Simulation summary

Crystal  Space group  System  Method  Result
ScRhGe  Pnma, No. 62  (010) facet, 8.2 Å thin film  PBEsol+DMFT  largest local d moment surviving at long times in the paramagnet 0.037 μB; maximum instantaneous local moment of a d shell 1.196 μB; m*/m_band 1.029
Mg4FeRh5  P4/mmm, No. 123  Pt_Rh defect (site 2 of 3), doped with 10% platinum  PBEsol+DMFT  largest local d moment surviving at long times in the paramagnet 2.903 μB; maximum instantaneous local moment of a d shell 3.048 μB
ZrTiN  Pmmn, No. 59  -  PBEsol+DMFT  largest local d moment surviving at long times in the paramagnet 0.054 μB; maximum instantaneous local moment of a d shell 1.464 μB
ZrO2  Pca21, No. 29  Cu_Zr defect, 1 out of 8  PBEsol+DMFT  largest local d moment surviving at long times in the paramagnet 0.311 μB; maximum instantaneous local moment of a d shell 0.924 μB
MnFe3Se4  P-42m  As substituting for Se, 1 in 16  PBEsol+DMFT  largest local d moment surviving at long times in the paramagnet 1.910 μB; maximum instantaneous local moment of a d shell 2.559 μB
V2MoO6  P42/mnm, No. 136  (001) facet, 8.2 Å thin film  PBEsol+DMFT  largest local d moment surviving at long times in the paramagnet 0.505 μB; maximum instantaneous local moment of a d shell 1.667 μB; m*/m_band 1.525
Mn2CoNi5  P4/mmm, No. 123  V_Mn^{0} defect (next to 4 Co and 8 Ni), 32 atoms per supercell  PBEsol+DMFT  largest local d moment surviving at long times in the paramagnet 3.507 μB; maximum instantaneous local moment of a d shell 3.673 μB
CaIrFeGe2  I-4m2, No. 119  -  PBEsol+DMFT  largest local d moment surviving at long times in the paramagnet 0.825 μB; maximum instantaneous local moment of a d shell 1.888 μB; m*/m_band 1.726